Computed values

1. Sr2MgOsO6 (space group I4/m): r²SCAN minimum principal-axis plasma energy ħω_p,min 1.91 eV, ratio of the second-largest to the largest principal plasma energy 0.98, solar absorptivity of a planar surface 78 %, visible light transmittance of a film 10 nm thick 87 %, plasmonic figure of merit −ε′/ε″ at 633 nm 0.00, 633 nm reflectivity 15 %
2. Ba4HgO (space group Cmcm, no. 63): r²SCAN minimum principal-axis plasma energy ħω_p,min 1.51 eV, ratio of the second-largest to the largest principal plasma energy 0.90, solar absorptivity of a planar surface 49 %, visible light transmittance of a film 10 nm thick 60 %, plasmonic figure of merit −ε′/ε″ at 633 nm 0.55, 633 nm reflectivity 51 %
3. Mn5Al (space group C2/m, no. 12), wavelength: 633, thickness: 10: r²SCAN minimum principal-axis plasma energy ħω_p,min 2.21 eV, ratio of the second-largest to the largest principal plasma energy 0.92, 633 nm reflectivity 49 %, plasmonic figure of merit −ε′/ε″ at 633 nm 0.00, CIELAB lightness 74, colour coordinate a* -1
4. NaB6 (space group Pm-3m, no. 221), wavelength: 800, thickness: 10: PBEsol minimum principal-axis plasma energy ħω_p,min 4.85 eV, ratio of the second-largest to the largest principal plasma energy 1, width of the transparency window above the lowest plasmon 1.28 eV, 800 nm reflectivity 89 %, plasmonic figure of merit −ε′/ε″ at 800 nm 6.23, CIELAB lightness 49
5. Zr5In4 (space group P6_3/mcm, no. 193), wavelength: 1550, thickness: 10: PBEsol minimum principal-axis plasma energy ħω_p,min 1.88 eV, ratio of the second-largest to the largest principal plasma energy 0.49, 1550 nm reflectivity 67 %, plasmonic figure of merit −ε′/ε″ at 1550 nm 0.23, CIELAB lightness 75, colour coordinate a* 3
6. InSb2Te4 (space group R-3m, no. 166), wavelength: 633, thickness: 10: r2SCAN+rVV10 minimum principal-axis plasma energy ħω_p,min 2.83 eV, ratio of the second-largest to the largest principal plasma energy 1, 633 nm reflectivity 59 %, plasmonic figure of merit −ε′/ε″ at 633 nm 0.00, CIELAB lightness 83, colour coordinate a* 0.00
7. LaRu2Ge2 (space group I4/mmm, no. 139), wavelength: 633, thickness: 10: r2SCAN+rVV10 minimum principal-axis plasma energy ħω_p,min 3.23 eV, ratio of the second-largest to the largest principal plasma energy 0.60, 633 nm reflectivity 49 %, plasmonic figure of merit −ε′/ε″ at 633 nm 0.00, CIELAB lightness 73, colour coordinate a* 4
8. BiPt2Te3 (space group P-3m1, no. 164), wavelength: 633, thickness: 10: r2SCAN+rVV10 minimum principal-axis plasma energy ħω_p,min 3.89 eV, ratio of the second-largest to the largest principal plasma energy 1, 633 nm reflectivity 57 %, plasmonic figure of merit −ε′/ε″ at 633 nm 0.12, CIELAB lightness 81, colour coordinate a* -1
9. YGe2 (space group Cmmm, no. 65), wavelength: 633, thickness: 10: PBEsol minimum principal-axis plasma energy ħω_p,min 2.98 eV, ratio of the second-largest to the largest principal plasma energy 0.88, 633 nm reflectivity 62 %, plasmonic figure of merit −ε′/ε″ at 633 nm 0.28, CIELAB lightness 81, colour coordinate a* 1
10. Sr3Ru2O7 (space group I4/mmm, no. 139): r²SCAN minimum principal-axis plasma energy ħω_p,min 0.19 eV, ratio of the second-largest to the largest principal plasma energy 1, solar absorptivity of a planar surface 64 %, visible light transmittance of a film 10 nm thick 92 %, plasmonic figure of merit −ε′/ε″ at 633 nm 0.00, 633 nm reflectivity 7 %
11. LiY3Te4 (space group R-3m, no. 166): r2SCAN+rVV10 minimum principal-axis plasma energy ħω_p,min 1.51 eV, ratio of the second-largest to the largest principal plasma energy 1, solar absorptivity of a planar surface 59 %, visible light transmittance of a film 10 nm thick 75 %, plasmonic figure of merit −ε′/ε″ at 633 nm 0.00, 633 nm reflectivity 13 %
12. NbWB (space group Cmcm), wavelength: 555, thickness: 200: PBEsol minimum principal-axis plasma energy ħω_p,min 4.38 eV, ratio of the second-largest to the largest principal plasma energy 0.95, 555 nm reflectivity 54 %, plasmonic figure of merit −ε′/ε″ at 555 nm 0.00, CIELAB lightness 79, colour coordinate a* 0.00